DFT results

When an In atom (bonded to 6 O; 2.70 Å from the defect) at interstitial H (charge +1; as a hydroxyl; nearest metals In at 2.5 Å, Zn at 2.5 Å, Zn at 2.7 Å, Zn at 2.7 Å and In at 2.7 Å) in amorphous InGaZnO4 quenched at 270 K/ps is calculated with r2SCAN (remark: such values missed their lab check, which had only other elements; a learned potential made the glass), the indium-115 quadrupolar coupling C_Q is -197 MHz and the EFG tensor asymmetry is 0.61.
When the etch step (*O)3Si(SH) + HF(g) → (*O)3SiF + H2S(g) (HF replacing SH) on α-cristobalite SiO2(101) with 4.9 single silanols per nm² (1.63 nm² cell) is calculated with HSE06-D3(BJ)//r2SCAN+rVV10 with a ωB97M-V cluster correction (remark: r2SCAN+rVV10 missed its lab check on barriers), the ΔE‡ relative to the adsorbed reactants is 1.56 eV, the relative TS energy (separated reactants = 0) is 1.11 eV and the backward activation energy Ea,b (adsorbed products as reference) is 2.09 eV.
When the gas-phase dissociative electron attachment e⁻ + GaMe(OMe) → GaMe + OCH3⁻ is calculated with B2GP-PLYP-D3(BJ)//ωB97X-D3(BJ) (remark: not checked against measurements), the thermochemical threshold Eth(0 K) is 0.88 eV.
When a shorted capacitor of tetragonal (P4mm) KNbO3 (001) between TiC(001) electrodes (16 cation planes thick, ending in NbO2 below and KO above, rock-salt TiC strained to fit the film, abrupt single-domain model, polarized away from the top interface, planes counted from the interface that the polarization points away from) is calculated with r2SCAN+rVV10 (remark: not checked against measurements; the electrode is strained by up to 8.1%), the g(EF) for cation layer 13 is 0.0038 per eV per cation, the g(EF) for cation layer 14 is 0.24 per eV per cation, the g(EF) for cation layer 15 is 0.0032 per eV per cation and the g(EF) for cation layer 16 is 0.13 per eV per cation.
When an adlayer of SiH on Ir(211) (1.09 nm² cell) is calculated with r2SCAN+rVV10//rev-vdW-DF2 (remark: at best metastable in rev-vdW-DF2), the adsorbate formation energy averaged over the layer, 14.6 nm⁻², with chemical potentials set by SiH4(g) and H2(g) is -1.53 eV.
When interstitial Al in AuAl2 in Fm-3m (in an open site, not as a dumbbell, lowest such form found) is calculated with RPBE + dilute-defect thermodynamics with r2SCAN vibrations (remark: not checked against measurements), the log₁₀ of the thermal-equilibrium defect concentration per lattice site at 400 °C at exact stoichiometry is -10.9, the log10 ceq (per lattice site) at 400 °C, Al-rich by 0.2 at.% is -9.0 and the log10 ceq (per lattice site) at 400 °C, Au-rich by 0.2 at.% is -12.7.
When the reaction Ti(N(CH3)2)2Cl2* → Ti(N(CH3)2)2Cl* + Cl* on Al-terminated Al3Ti(110) is calculated with harmonic transition-state theory on optB88-vdW//rev-vdW-DF2 (remark: the same calculation in rev-vdW-DF2 missed its lab check on barriers), the log10(kf/s⁻¹) at 200 °C is 7.8, the log10(kf/s⁻¹) at 300 °C is 8.8, the log10(kf/s⁻¹) at 400 °C is 9.4, the 300 °C reverse rate constant per site at unit coverages, log10(k/s⁻¹) is 8.1 and the log10 of the reaction probability per incident gas molecule at 300 °C is 0.0.
When an isolated pair of neutral Pd and Os atoms (lowest electronic state found, head-on collision, by centre-of-mass energy) is calculated with scalar-relativistic PBE0 (remark: not checked against measurements), the turning-point distance for a collision energy of 300 eV is 0.961 Å, the turning-point distance for a collision energy of 1000 eV is 0.732 Å and the turning-point distance for a collision energy of 3000 eV is 0.539 Å.
We ran HSE06-D3(BJ)//r2SCAN+rVV10 on the ligand transfer F* + GaCl3 → Cl* + GaFCl2, which hands Cl to a top Zn atom (originally bonded to 4 F and 1 O) on fluorinated wurtzite ZnO(10-10) with 11.9 F/nm² (simulation cell with a 1.34 nm² cross-section parallel to the surface) (remark: r2SCAN+rVV10 missed its lab check on barriers; a higher saddle may lie on the way; a lower path may exist; a surface atom is also pulled from its site; other bonds change too; the barrier may be largely the molecule's release from another site; the product has a lower form; the surface is metastable, as it has a lower form) and found that its effective activation energy Ea,eff (largest uphill climb from any state to a later one, desorption included) is 2.50 eV.
When polar orthorhombic (Pca21) Hf0.5Zr0.5O2 with Ta on 3.12% of the cation sites and N on 1.56% of the anion sites (stress-free, one quasi-random Zr16Hf15TaO63N cell, single domain, axis 1 the long one and 3 along the polarization as counted from fluorite) is calculated with LDA (remark: not checked against measurements), the stiffness tensor element c44 is 91 GPa, the stiffness tensor element c55 is 98 GPa and the stiffness tensor element c66 is 137 GPa.
We ran r2SCAN+rVV10 on rev-vdW-DF2 geometries on an ordered monolayer of the alkyne C20H38 (R-C≡CH → RCC* + ½ H2, R = octadecyl) on bare Au(111) (3.92 molecules per nm², 2 per cell) (remark: this kind of calculation missed its lab check; such changes were mostly too negative; without the herringbone reconstruction) and found that its ΔWF upon coating is -1.90 eV.
When the etch reaction MgCl2(s) + NH3(g) → MgCl(NH2)(g) + HCl(g) of bulk MgCl2 in R-3m is calculated with r2SCAN+rVV10, the energy change of the overall reaction per etched atom is 4.22 eV.
When the splitting of CH3CH* into CH3* and CH* on the Mo3Si(110) surface with silicon as the outermost layer is calculated with harmonic transition-state theory on RPBE//rev-vdW-DF2, the log10(kf/s⁻¹) at 200 °C is -2.0, the log10(kf/s⁻¹) at 300 °C is 0.5, the log10(kf/s⁻¹) at 400 °C is 2.4 and the 300 °C reverse rate constant per site at unit coverages, log10(k/s⁻¹) is -1.3.
When a 4-layer stack of WS2 in AbA BaB AbA BaB stacking (sites lettered from the bottom, anions in capitals) is calculated with LDA (remark: not checked against measurements; the LDA lacks long-range dispersion), the interlayer binding energy per interface is 12.68 meV Å⁻².
We ran PBEsol on rescaled r2SCAN geometries on Cl trapped at a vacancy of Al in ScAl3 in Pm-3m (Cl coordination: 8 Al + 4 Sc) (remark: not checked against measurements) and found that its binding energy of interstitial chlorine to the vacancy excluding ZPE (positive for attraction) is 3.51 eV and its Cl–vacancy binding energy (relative to interstitial Cl, positive for attraction, with r2SCAN ZPE correction) is 3.54 eV.
We ran r2SCAN on Au replacing Hf in ZrHfO4 in Pc (polar orthorhombic phase, Hf and Zr in alternate (001) planes, charge +1, atom: Au with 6 O at 2.00 to 2.09 Å, part of the defect) and found that its ground-state q_Bader(Au) is 1.59 e.